Computed values

tetragonal Ti<sub>3</sub>Hf<sub>2</sub>N<sub>5</sub> in I4/mmm, tetragonal, O<sub>N</sub> (next to 6 Ti), 20% O substitution / RPBE+U / DOS near E<sub>F</sub> (about ±0.4 eV) 0.412 states/eV per atom
monoclinic SnInAg (010) in Cm, monoclinic, film 6.4 angstroms in thickness / DFT-PBEsol (remark: doubtful: it includes the strain energy of another functional's geometry) / surface energy per unit area 0.67 J/m²
tetragonal rutile SnO<sub>2</sub> (001), film 6.4 angstroms in thickness / MACE-MPA-0 (machine-learned potential) / surface energy per unit area 1.67 J/m²
TaNbC2 in C2/m / PET-OMAD-S (machine-learned potential) / Voigt–Reuss–Hill shear modulus 146.7 GPa / polycrystalline Young's modulus (Hill) 376.5 GPa / Hill-averaged Poisson ratio 0.283 / isotropic aggregate V<sub>P</sub> 6.567 km s⁻¹ / v<sub>t</sub> (polycrystal) 3.610 km s⁻¹ / Debye temperature derived from elastic moduli 538.9 K
C54 TiSi2 in Fddd, W substituting for Ti, 1 in 12 / WC / DOS near E<sub>F</sub> (about ±0.4 eV) 0.318 states/eV per atom
orthorhombic TaNbSi<sub>2</sub> (010) in Amm2, orthorhombic, film 9.8 angstroms in thickness / DFT-PBE / surface energy per unit area 2.08 J/m²
TiPtSi2 in Pmn21 / DFT-PBE / DOS near E<sub>F</sub> (about ±0.2 eV) 0.353 states/eV per atom
tetragonal Zn<sub>2</sub>CaGe<sub>2</sub> in P4/nmm, tetragonal / PET-OMAD-S (machine-learned potential) / Voigt–Reuss–Hill shear modulus 18.32 GPa / polycrystalline Young's modulus (Hill) 50.37 GPa / elastic stiffness coefficient c<sub>11</sub> 95.85 GPa / elastic stiffness coefficient c<sub>12</sub> 54.92 GPa / elastic stiffness coefficient c<sub>13</sub> 42.56 GPa / elastic stiffness coefficient c<sub>33</sub> 132.8 GPa
monoclinic ZrHfS<sub>3</sub>Te in Cm, monoclinic, nanosheet, 1L / r2SCAN+D3(BJ) / calculated minimum direct band gap 0.320 eV
orthorhombic Cd<sub>2</sub>SSe in Pmn2<sub>1</sub>, orthorhombic, neutral Se<sub>S</sub>, pure-element reservoirs, 32-atom supercell / MACE-MPA-0 (machine-learned potential) / formation energy E<sub>f</sub> 0.02 eV
SnC in Fm-3m / PBE+D3 (remark: doubtful) / DOS near E<sub>F</sub> (about ±0.4 eV) 0.377 states/eV per atom
monoclinic Ti<sub>2</sub>Hf<sub>3</sub>N<sub>5</sub> (100) in C2/m, monoclinic, film 13.6 angstroms in thickness / DFT-PBE / surface energy per unit area 2.47 J/m²
GaAl3PSbAs2 in Pm / PET-OMAD-S (machine-learned potential) / heat of formation -0.32 eV per atom
trigonal WTaSi<sub>2</sub>C<sub>4</sub> in P3m1, trigonal, N<sub>C</sub> (next to 3 Si and 1 Ta), 1 in every 16 substituted / PET-OMat-S (machine-learned potential) / energy of substitution -1.55 eV
NaCl-type ScSe (001), film 10.8 angstroms in thickness / DFT-PBEsol / DOS near E<sub>F</sub> (about ±0.2 eV) 0.642 states/eV per atom
orthorhombic Cd<sub>2</sub>MgTe<sub>3</sub> (010) in Imm2, orthorhombic, film 20.6 angstroms in thickness / DFT-PBEsol / mean nearest-neighbour distance 2.781 Å / z<sub>max</sub> − z<sub>min</sub> of the slab's atomic positions 18.72 Å / shortest nearest-neighbor distance 2.755 Å
tetragonal LaSi<sub>2</sub>TaO<sub>8</sub> in I-4m2, tetragonal / r2SCAN+D3(BJ)-ATM / cell volume per atom 11.7 Å³/atom
2H-WTe<sub>2</sub> in P6<sub>3</sub>/mmc, hexagonal, nanosheet, 2-layer stack / vdW-DF2 / ionization potential (IP) 4.97 eV
orthorhombic SnGeO<sub>4</sub> in Cmmm, orthorhombic, neutral V<sub>O</sub> (next to 2 Ge and 1 Sn), 24 atoms/cell / RPBE / calculated largest eigenvalue gap in the neighborhood of the Fermi level 1.698 eV / calculated ε(lowest unoccupied) − ε(highest occupied) 1.698 eV
BaSrHf2O6 in Cmmm / MACE-MPA-0 (machine-learned potential) / incompressibility 154 GPa
CoNiCu in Imm2, (010) surface, 9.0 Å film / DFT-r2SCAN (remark: doubtful: it includes the strain energy of another functional's geometry) / surface energy per unit area 2.08 J/m²
cuprite (Cu<sub>2</sub>O), (111)-oriented surface, film 10.0 angstroms in thickness / vdW-DF-cx (remark: doubtful: it includes the strain energy of another functional's geometry) / surface energy per unit area 1.07 J/m²
monoclinic niobium tungsten telluride NbWTe4 in Cm, no. 8, two-dimensional (2D) nanosheet, 1-layer / rVV10 / mean nearest-neighbour distance 2.783 Å / z<sub>max</sub> − z<sub>min</sub> of the atomic positions 3.874 Å / cell parameter a 3.640 Å / b-axis length 6.308 Å
orthorhombic GeSi<sub>3</sub>O<sub>8</sub> in Cmmm, orthorhombic, F<sub>O</sub> (site 3 of 3), 1 in every 32 substituted / DFT-PBEsol / energy of substitution 2.89 eV